Compound, Symmetry, System, Method, Remark, Result
Hf₂Ge, "I4/mcm, tetragonal", "Y atom occupying a Hf lattice site (Y_Hf), 1 of 16 replaced", r2SCAN+SOC, -, DOS within ~0.4 eV of E_F 0.460 states/eV per atom
Ta2Nb2RuCo7, C2/m, "Pt substituting for Co (site 3 of 4), 1 in 21", PBEsol, -, DOS within ~0.4 eV of E_F 1.429 states/eV per atom
Zr18Mo6PdRh11, P-31m, -, r²SCAN, -, DOS within ~0.4 eV of E_F 0.554 states/eV per atom
Cu₃AsSe₄, "P4̄3m, cubic", "Br atom occupying a Se lattice site (Br_Se), 1 of 16 replaced", r²SCAN, -, DOS within ~0.4 eV of E_F 0.440 states/eV per atom
NbTi2Sn2S10, C2/m, -, LDA, -, DOS within ~0.4 eV of E_F 0.264 states/eV per atom
Al₂Pd, "Fm3̄m, cubic", -, HISS, -, DOS within ~0.4 eV of E_F 0.329 states/eV per atom
Si₈CGe₇, "Pm, monoclinic", "Ga atom occupying a Si lattice site (Ga_Si) (site 4 of 8), Ga doping level: 6.25%", GFN1-xTB (tight binding), -, DOS within ~0.4 eV of E_F 0.252 states/eV per atom
L12 Pt₃Ti, -, "Zr atom occupying a Pt lattice site (Zr_Pt), Zr doping level: 16.7%", HSE12s, -, DOS within ~0.4 eV of E_F 0.591 states/eV per atom
Sn₂SiGe₃, "I4̄m2, tetragonal", -, revTPSS, -, DOS within ~0.4 eV of E_F 0.065 states/eV per atom
Zr4CoNi, I422, "neutral Co-on-Ni antisite, 24-atom cell", HSE12s, -, DOS within ~0.4 eV of E_F 0.902 states/eV per atom
Ti₆CN₂O₃, "P1̄, triclinic", "neutral N vacancy (V_N), supercell size: 36 atoms", r²SCAN, -, DOS within ~0.4 eV of E_F 0.474 states/eV per atom
CuAu₂Pd₂, "C2/m, monoclinic", "Cd atom occupying a Pd lattice site (Cd_Pd) (next to 7 Au, 3 Cu and 2 Pd), Cd doping level: 8.33%", PBEsol, "doubtful: the average over energy may be far from the value at the Fermi level itself, and can even change the other way", DOS within ~0.4 eV of E_F 0.465 states/eV per atom
CoIr₂Ru₃, "P3̄m1, trigonal", "Pt atom occupying an Ir lattice site (Pt_Ir), Pt doping level: 12.5%", PBEsol, -, DOS within ~0.4 eV of E_F 1.108 states/eV per atom; spin polarisation of the electronic states near the Fermi level -4.56 %; total magnetic moment per cell 4.43 μ_B; largest local spin magnetic moment μ_spin 1.240 μ_B
AlRuTi₆C₄, "P6̄m2, hexagonal", "neutral C vacancy (V_C) (site 2 of 2), supercell size: 48 atoms", PBEsol, -, DOS within ~0.4 eV of E_F 0.429 states/eV per atom
Ti₃Se₄, "P6₃/m, hexagonal", "W atom occupying a Ti lattice site (W_Ti), 1 of 12 replaced", rev-vdW-DF2, "doubtful: the average over energy may be far from the value at the Fermi level itself, and can even change the other way", DOS within ~0.4 eV of E_F 0.621 states/eV per atom
güggenite (Cu₂MgO₃), -, "As atom occupying an O lattice site (As_O) (4-fold site), 1 of 24 replaced", PBEsol, -, DOS within ~0.4 eV of E_F 0.365 states/eV per atom
PdMo₂V₃, "P4/mmm, tetragonal", "Fe atom occupying a vanadium lattice site (Fe_V) (next to 4 Mo, 4 Pd and 6 V), 1 of 12 replaced", r²SCAN, -, DOS within ~0.4 eV of E_F 0.831 states/eV per atom; largest local spin magnetic moment μ_spin 3.059 μ_B
MnZr₁₀Sb₅, "C2, monoclinic", "neutral Zr vacancy (V_Zr) (15-fold site), supercell size: 32 atoms", LDA, -, DOS within ~0.4 eV of E_F 0.929 states/eV per atom; spin polarisation of the electronic states near the Fermi level -1.57 %; total magnetic moment per cell 5.415 μ_B; largest local spin magnetic moment μ_spin 3.262 μ_B
Ag₈Mg₄CaSr, "P4/mmm, tetragonal", -, PBEsol, -, DOS within ~0.4 eV of E_F 0.367 states/eV per atom; enthalpy of mixing ΔH_mix from the I4/mmm end members CaMg₂Ag₄ and SrMg₂Ag₄ 1.537 meV/atom
hollandite Cr₄KO₈, -, "neutral O vacancy (V_O) (site 1 of 2), supercell size: 26 atoms", HSE06, -, DOS within ~0.4 eV of E_F 0.038 states/eV per atom; spin polarisation of the electronic states near the Fermi level 100 %; total magnetic moment per cell 20 μ_B; largest local spin magnetic moment μ_spin 2.382 μ_B
Fe₃Ta₂Ti, "P4/mmm, tetragonal", "neutral Fe vacancy (V_Fe) (14-fold site), supercell size: 24 atoms", OFR2, -, DOS within ~0.4 eV of E_F 0.734 states/eV per atom; spin polarisation of the electronic states near the Fermi level 48.85 %; total magnetic moment per cell 6.127 μ_B; largest local spin magnetic moment μ_spin 1.309 μ_B
ScMgSe₂, "P3̄m1, trigonal", -, LDA, -, DOS within ~0.4 eV of E_F 0.386 states/eV per atom
Nb₄GeC₂Sb, "P6̄m2, hexagonal", "neutral C vacancy (V_C), supercell size: 32 atoms", r2SCAN+SOC, -, DOS within ~0.4 eV of E_F 0.428 states/eV per atom
Au₇Mn, "I4/mmm, tetragonal", -, PBEsol, -, DOS within ~0.4 eV of E_F 0.412 states/eV per atom; largest local spin magnetic moment μ_spin 4.224 μ_B
rock-salt indium(III) phosphide, "Fm3̄m, cubic", "Ag atom occupying an In lattice site (Ag_In), 1 of 16 replaced", HSE06, -, DOS within ~0.4 eV of E_F 0.352 states/eV per atom
Zn₂Cu₂Ca, "I4/mmm, tetragonal", -, MS-B86bl, -, DOS within ~0.4 eV of E_F 0.420 states/eV per atom
Cu₅Rh₂, "P1̄, triclinic", "Zn atom occupying a Cu lattice site (Zn_Cu) (next to 8 Cu and 4 Rh), 1 of 20 replaced", LDA, -, DOS within ~0.4 eV of E_F 0.932 states/eV per atom
CuZnAu₆, "P4/mmm, tetragonal", -, SG4, -, DOS within ~0.4 eV of E_F 0.317 states/eV per atom; enthalpy of mixing ΔH_mix from the Pm3̄m end members Au₃Cu and Au₃Zn -1.667 meV/atom
VNb₃Ta₄, "P4/mmm, tetragonal", -, r2SCAN+SOC, -, DOS within ~0.4 eV of E_F 1.381 states/eV per atom
Ta₂Hf₂C₃N, "Pmmm, orthorhombic", "neutral C self-interstitial (Cᵢ), supercell size: 32 atoms", r²SCAN, -, DOS within ~0.4 eV of E_F 0.211 states/eV per atom
Cu₅Ru, "C2/m, monoclinic", "neutral Ru vacancy (V_Ru), supercell size: 30 atoms", r2SCAN+D3(BJ), -, DOS within ~0.4 eV of E_F 0.547 states/eV per atom
D88 pentatitanium trisilicide, -, "Fe atom occupying a Ti lattice site (Fe_Ti) (15-fold site), 1 of 20 replaced", r²SCAN, -, DOS within ~0.4 eV of E_F 0.642 states/eV per atom; spin polarisation of the electronic states near the Fermi level -2.22 %; total magnetic moment per cell 3.599 μ_B; largest local spin magnetic moment μ_spin 2.980 μ_B